Task: estimate the MACE-MPA-0 (machine-learned potential) result for AlCo2Ta2As (space group Ama2).
Answer: transverse elastic wave velocity in the polycrystal 2.183 km s⁻¹ and Θ_D (elastic) 293.2 K

Task: estimate the PET-OMat-S (machine-learned potential) result for CuHg2GaSe4 (space group Ama2).
Answer: transverse elastic wave velocity in the polycrystal 1.702 km s⁻¹ and Θ_D (elastic) 190.9 K

Q: What does PBEsol give for HgLiFrS2 (space group I-4m2)?
A: The transverse elastic wave velocity in the polycrystal is 1.621 km s⁻¹ and the Θ_D (elastic) is 182.2 K.

Q: What does r²SCAN give for AgNi3Cu2 (space group P-3m1) (on the lattice of CoNi3Cu2)?
A: The transverse elastic wave velocity in the polycrystal is 2.895 km s⁻¹ and the Θ_D (elastic) is 437.3 K.